DFT results

## a-InGaZnO₄ (low density, 4.75 g/cc), O atom (bonded to 3 In and 1 Ga at 1.97 to 2.31 Å), defect-free, quenched sample 7
r2SCAN with semicore states results
remark: such values missed their lab check; a learned potential made the glass
¹⁷O C_Q: 2.13 MHz

## amorphous mixed oxide of indium, gallium and zinc in the atomic proportions 4:2:3, O atom (bonded to 3 In and 1 Ga; 3.86 Å from the defect) at interstitial H (charge -1; as H on metal; nearest metals In at 1.8 Å, In at 2.2 Å, Zn at 2.4 Å, In at 2.5 Å and In at 3.1 Å)
LAK on r2SCAN geometries results
remark: such values missed their lab check; a learned potential made the glass; usually not the lowest form at this charge
¹⁷O C_Q: 1.45 MHz

## amorphous mixed oxide of indium, gallium and zinc in the atomic proportions 1:3:2, O atom (bonded to 1 Ga and 2 Zn; 3.20 Å from the defect) at an O vacancy (charge 0; the missing O was bonded to 3 In and 1 Ga; nearest metals Ga at 1.7 Å, In at 2.2 Å, In at 2.5 Å, In at 2.6 Å and Zn at 3.1 Å)
HSE06 on r2SCAN geometries results
remark: such values missed their lab check; a learned potential made the glass
¹⁷O C_Q: 3.42 MHz